Simulation summary

SrFeOsO<sub>6</sub> (strontium iron osmium oxide) (P312) by SevenNet-0 (machine-learned potential) -> transverse elastic wave velocity in the polycrystal 2.186 km s⁻¹, elastic-constant Debye temperature T<sub>D</sub> 302.3 K
TeOF<sub>2</sub> (P1) by rVV10 (remark: doubtful) -> calculated energy gap 3.06 eV
TiSi<sub>4</sub>C<sub>5</sub> (P3m1) by PBEsol+SOC -> m<sub>h</sub>* (harmonic average over directions) 0.743 m₀
Fe<sub>2</sub>Co intermetallic (C2/m) by PBEsol -> volume per atom 11.0 Å^3/atom
MgCuF4 (P21/c) by SevenNet-l3i5 (machine-learned potential) -> lowest q = 0 optical phonon frequency ν<sub>opt</sub> (minus sign if imaginary) 71.83 cm^-1
Zr2SSe2Te (Pm), +2.4% uniaxial strain along [001], other dimensions held by rVV10 -> average DOS within approximately ±0.2 eV of the Fermi level 0.115 states/eV per atom, total energy per atom referenced to zero strain 4.556 meV per atom, axial stress under uniaxial loading (tensile positive) 2.202 GPa
ZnAlInTiO6 (R3) by r2SCAN -> volume per atom 10.5 Å^3/atom
Si<sub>5</sub>C (P3m1), biaxial ε<sub>∥</sub> = +1.6%, (0001) plane by Tersoff (force field) -> total energy per atom referenced to zero strain 6.005 meV per atom, average in-plane stress (tensile positive) 3.600 GPa